DFT results

Crystal & Symmetry & Case & Theory & Remark & Result \\
\hline
CoSi$_2$ & Fm$\bar{3}$m & substrate-free layer, 0.38 nm thick, parallel to the (110) plane, 2 ML thick & PBEsol on rescaled r2SCAN geometries & this method missed its lab check on elements' work functions & WF 4.87 eV \\
pseudomorphic Au film on Os(0001) & - & film thickness 1 ML & r2SCAN+rVV10 & - & work function (WF) 5.26 eV; shortest interfacial bond length to substrate Os 2.92 angstrom; QTAIM (Bader) charge per atom of the first layer -0.11 e; top-layer spin magnetic moment per atom (Hirshfeld, absolute value) 0.00 μB; top-layer d-band center, ε$_d$ − E$_F$ -4.19 eV \\
CH$_3$* on Cu(111) & - & surface cell area 0.9 nm² & rev-vdW-DF2 & at best metastable in rev-vdW-DF2; a forced packing, past saturation & work function for an areal density of 11.1 adsorbates per nm² 4.67 eV; average net Bader charge on each adsorbate at 11.1 nm^-2 -0.26 e \\
bare Ni(111) following sulfur adsorption, 6.4 × 10¹⁴ cm⁻² S added & - & 0.62 nm² surface cell & rev-vdW-DF2//r2SCAN+rVV10 & its electronic state is in doubt; r2SCAN+rVV10 missed its lab check on level shifts & work function (WF) 5.47 eV; work function shift with respect to the unmodified surface 0.13 eV \\
one Al atom on free-standing graphene with a Stone-Wales defect & - & where it lands, in a periodic sheet of 72 atoms & r2SCAN+rVV10 & - & work function of the face carrying the atom 4.21 eV \\
NH$_3$ adsorbed on Co/Si-terminated CoSi(100) & - & surface cell area 1.17 nm² & rev-vdW-DF2 & - & work function for an areal density of 0.9 adsorbates per nm² 4.02 eV; average net Bader charge on each adsorbate at 0.9 nm^-2 0.13 e; work function for an areal density of 3.4 adsorbates per nm² 2.52 eV; average net Bader charge on each adsorbate at 3.4 nm^-2 0.07 e; work function for an areal density of 5.1 adsorbates per nm² 2.23 eV; average net Bader charge on each adsorbate at 5.1 nm^-2 0.02 e \\
Al$_3$Sc & Pm$\bar{3}$m & suspended 2.16 nm diameter [100]-oriented nanowire, 88-atom Al$_{66}$Sc$_{22}$ repeat unit & RPBE on rescaled r2SCAN geometries & this method missed its lab check on elements' work functions & WF 3.79 eV \\
TiSi$_2$ & Fddd & substrate-free layer, 0.64 nm thick, parallel to the (001) plane, a < b < c setting, 3 atomic planes, ordered O adatoms on the top face, coverage 5.1 nm⁻² & r2SCAN meta-GGA & this method missed its lab check on elements' work functions & WF (avg. of top and bottom faces) 4.34 eV \\
CO adsorbed on Al/Ni-terminated NiAl(110) & - & surface cell area 0.94 nm² & rev-vdW-DF2 & a forced packing, past saturation; lies above a mixture of thinner and denser layers in rev-vdW-DF2 & work function for an areal density of 13.8 adsorbates per nm² 5.60 eV; average net Bader charge on each adsorbate at 13.8 nm^-2 -0.33 e \\
lone silver adatom on suspended monolayer graphene with a subnanometre pore of one missing C6 ring, its 6 rim atoms replaced by nitrogen & - & as adsorbed, periodic sheet model with 66 atoms & r2SCAN+rVV10 & - & work function of the face carrying the atom 3.99 eV \\
pseudomorphic Au on bare TiN(111), ending in Ti & - & 2 monolayers & r2SCAN+rVV10 & the slab's magnetism may be an artefact & work function (WF) 4.96 eV; shortest interfacial bond length to substrate Ti 2.76 angstrom; QTAIM (Bader) charge per atom of the first layer -0.56 e; top-layer spin magnetic moment per atom (Hirshfeld, absolute value) 0.00 μB; top-layer d-band center, ε$_d$ − E$_F$ -3.57 eV \\
NO adsorbed on N/Ti-terminated TiN(100) & - & surface cell area 1.07 nm² & rev-vdW-DF2 & - & work function for an areal density of 0.9 adsorbates per nm² 3.95 eV; average net Bader charge on each adsorbate at 0.9 nm^-2 -1.01 e; work function for an areal density of 3.7 adsorbates per nm² 5.04 eV; average net Bader charge on each adsorbate at 3.7 nm^-2 -0.48 e; work function for an areal density of 7.5 adsorbates per nm² 5.49 eV; average net Bader charge on each adsorbate at 7.5 nm^-2 -0.40 e \\
ε-TaN(10$\bar{1}$1) slab with a layer of F adatoms on its N-terminated surface & - & surface cell area 1.12 nm² & rev-vdW-DF2 & the surface itself rearranges; at best metastable in rev-vdW-DF2; may be far too high, as forms that rebuild the surface were set aside & work function for an areal density of 19.7 adsorbates per nm² 7.31 eV; average net Bader charge on each adsorbate at 19.7 nm^-2 -0.59 e \\
NH$_2$ adlayer on the Al-terminated γ-TiAl(110) surface & - & surface cell area 1.37 nm² & rev-vdW-DF2 & the surface itself rearranges; at best metastable in rev-vdW-DF2; lies above a mixture of thinner and denser layers in rev-vdW-DF2; may be far too high, as forms that rebuild the surface were set aside & work function for an areal density of 14.6 adsorbates per nm² 2.21 eV; average net Bader charge on each adsorbate at 14.6 nm^-2 -0.90 e \\
pseudomorphic Os film on Mg(0001) & - & 3 ML & r2SCAN+rVV10 & - & work function (WF) 4.54 eV; shortest interfacial bond length to substrate Mg 2.77 angstrom; top-layer spin magnetic moment per atom (Hirshfeld, absolute value) 0.00 μB; top-layer d-band center, ε$_d$ − E$_F$ -1.41 eV \\
pseudomorphic Hf film on Mo(100) & - & 3 ML & r2SCAN+rVV10 & the slab's magnetism may be an artefact & work function (WF) 4.25 eV; shortest interfacial bond length to substrate Mo 2.86 angstrom; top-layer spin magnetic moment per atom (Hirshfeld, absolute value) 0.60 μB; top-layer d-band center, ε$_d$ − E$_F$ 1.75 eV \\
Ag & Fm$\bar{3}$m & substrate-free layer, 0.71 nm thick, parallel to the (111) plane, 3 ML thick & r2SCAN meta-GGA & this method missed its lab check on elements' work functions & WF 4.48 eV \\
I adatom overlayer on Ir(111) & - & surface cell area 1.03 nm² & rev-vdW-DF2 & - & work function for an areal density of 1.0 adsorbates per nm² 5.18 eV; average net Bader charge on each adsorbate at 1.0 nm^-2 0.08 e; work function for an areal density of 1.9 adsorbates per nm² 4.78 eV; average net Bader charge on each adsorbate at 1.9 nm^-2 0.05 e; work function for an areal density of 2.9 adsorbates per nm² 4.50 eV; average net Bader charge on each adsorbate at 2.9 nm^-2 0.02 e \\
pseudomorphic Cu on Ni(111) & - & 1 monolayer & r2SCAN+rVV10 & - & work function (WF) 5.07 eV; shortest interfacial bond length to substrate Ni 2.49 angstrom; QTAIM (Bader) charge per atom of the first layer -0.01 e; top-layer spin magnetic moment per atom (Hirshfeld, absolute value) 0.02 μB; top-layer d-band center, ε$_d$ − E$_F$ -2.61 eV \\
SiH* on Ru(10$\bar{1}$5) & - & surface cell area 1.35 nm² & rev-vdW-DF2 & - & work function for an areal density of 0.7 adsorbates per nm² 4.88 eV; average net Bader charge on each adsorbate at 0.7 nm^-2 0.21 e; work function for an areal density of 5.9 adsorbates per nm² 5.05 eV; average net Bader charge on each adsorbate at 5.9 nm^-2 0.30 e; work function for an areal density of 8.9 adsorbates per nm² 4.77 eV; average net Bader charge on each adsorbate at 8.9 nm^-2 0.40 e \\
pseudomorphic W on Ag(100) & - & 3 monolayers & r2SCAN+rVV10 & - & work function (WF) 4.71 eV; shortest interfacial bond length to substrate Ag 2.89 angstrom; QTAIM (Bader) charge per atom of the first layer 0.17 e; top-layer spin magnetic moment per atom (Hirshfeld, absolute value) 0.00 μB; top-layer d-band center, ε$_d$ − E$_F$ 0.01 eV \\
bare W(110) following oxygen adsorption, 21.2 × 10¹⁴ cm⁻² O added & - & 0.85 nm² surface cell & rev-vdW-DF2//r2SCAN+rVV10 & a rebuilt layer, which a real surface needn't reach; r2SCAN+rVV10 missed its lab check on level shifts; this coverage is unstable against its neighbours, or a lower structure was missed & work function (WF) 6.24 eV; work function shift with respect to the unmodified surface 1.24 eV \\
adsorbed layer of I atoms on Si-terminated Mo$_5$Si$_3$(110) & - & surface cell area 1.01 nm² & rev-vdW-DF2 & - & work function for an areal density of 1.0 adsorbates per nm² 4.85 eV; average net Bader charge on each adsorbate at 1.0 nm^-2 -0.34 e; work function for an areal density of 2.0 adsorbates per nm² 4.79 eV; average net Bader charge on each adsorbate at 2.0 nm^-2 -0.34 e; work function for an areal density of 3.0 adsorbates per nm² 4.74 eV; average net Bader charge on each adsorbate at 3.0 nm^-2 -0.34 e \\
one Ru atom on free-standing monolayer 1H-NbS2 with two S vacancies, one in each face and as close as they can be & - & where it lands, in a periodic sheet of 46 atoms & rev-vdW-DF2 & - & work function of the face carrying the atom 5.98 eV \\
layer of CH adsorbed on the (001) face of beta-Mo$_2$N terminated by both molybdenum and nitrogen & - & surface cell area 1.08 nm² & rev-vdW-DF2 & the surface itself rearranges & work function for an areal density of 6.5 adsorbates per nm² 3.89 eV; average net Bader charge on each adsorbate at 6.5 nm^-2 -0.94 e; work function for an areal density of 7.4 adsorbates per nm² 3.91 eV; average net Bader charge on each adsorbate at 7.4 nm^-2 -0.81 e; work function for an areal density of 11.1 adsorbates per nm² 4.02 eV; average net Bader charge on each adsorbate at 11.1 nm^-2 -0.54 e \\
pseudomorphic Cu on monolayer h-BN & - & 2 ML & r2SCAN+rVV10 & - & work function (WF) 4.95 eV; shortest interfacial bond length to substrate N 3.19 angstrom; QTAIM (Bader) charge per atom of the first layer 0.00 e; top-layer spin magnetic moment per atom (Hirshfeld, absolute value) 0.00 μB; top-layer d-band center, ε$_d$ − E$_F$ -2.60 eV \\
Os & P6$_3$/mmc & suspended 0.55 nm diameter [10$\bar{1}$0]-oriented nanowire, 8 atoms per period & RPBE on rescaled r2SCAN geometries & this method missed its lab check on elements' work functions & WF 4.57 eV \\
N adlayer on the mixed Al/Ir-terminated IrAl(110) surface & - & surface cell area 1.02 nm² & rev-vdW-DF2 & the surface itself rearranges; at best metastable in rev-vdW-DF2 & work function for an areal density of 13.7 adsorbates per nm² 5.09 eV; average net Bader charge on each adsorbate at 13.7 nm^-2 -1.60 e \\
Ta adatom on free-standing 1L 1H-TaS$_2$ with one top-face S atom exchanged for O & - & relaxed adsorption geometry, approach from above, periodic sheet of 48 atoms & rev-vdW-DF2 & - & work function of the face carrying the atom 5.39 eV \\
pseudomorphic Mg on bare TiC(100) & - & 1 monolayer & r2SCAN+rVV10 & - & work function (WF) 3.75 eV; shortest interfacial bond length to substrate C 2.20 angstrom; top-layer spin magnetic moment per atom (Hirshfeld, absolute value) 0.00 μB \\
pseudomorphic Ag film on Fe(100) & - & 2 ML & r2SCAN+rVV10 & - & work function (WF) 4.31 eV; shortest interfacial bond length to substrate Fe 2.76 angstrom; QTAIM (Bader) charge per atom of the first layer -0.17 e; top-layer spin magnetic moment per atom (Hirshfeld, absolute value) 0.00 μB; top-layer d-band center, ε$_d$ − E$_F$ -4.38 eV \\
MoP & P-6m2 & free-standing 1.18 nm diameter [0001] nanowire, 24 atoms per repeat, as Mo12P12 & PBEsol on rescaled r2SCAN geometries & this method missed its lab check on elements' work functions & WF 4.73 eV \\